strontium gallium molybdenum oxide (Sr2GaMoO6) (P21/c)
functional: r2SCAN+U
m_h at 2° to the (001) plane normal: 2.9 m_e
effective mass of holes in the b direction: 5.2 m_e
hole effective mass at 2° from the a axis: 6.1 m_e

C3H10Cd2N2Se2 (Cmc21)
functional: r2SCAN+rVV10
hole effective mass along [001]: 1.6 m_e
effective mass of holes in the b direction: 2.2 m_e
hole effective mass along the a axis: 24 m_e

barium tin phosphide (Ba5Sn2P6) (Pbam)
functional: r2SCAN+rVV10
hole effective mass along [001]: 0.26 m_e
effective mass of holes in the b direction: 4.0 m_e
hole effective mass along the a axis: 4.6 m_e

C17H15BrN2O3 (P-1)
functional: r2SCAN+rVV10
hole effective mass along [1−1−1]: 2.2 m_e
hole eff. mass (16° from [11−1]): 49 m_e

cerium iron oxide (Ce4FeO10) (P2/c)
functional: r2SCAN+U
effective mass of holes in the b direction: 1.3 m_e
hole effective mass along [001]: 9.4 m_e

Sr3InP3 (Pnma)
functional: r2SCAN+rVV10
effective mass of holes in the b direction: 0.29 m_e
hole effective mass along [001]: 1.3 m_e
hole effective mass along the a axis: 1.8 m_e

lanthanum molybdenum nitride (LaMoN3) (Ama2)
functional: r²SCAN
hole effective mass along the a axis: 0.45 m_e
effective mass of holes in the b direction: 4.0 m_e
hole effective mass along [001]: 4.4 m_e

Ba3CaGe2O6 (P-3m1)
functional: r²SCAN
hole eff. mass (ab plane): 0.90 m_e
hole effective mass along [001]: 2.5 m_e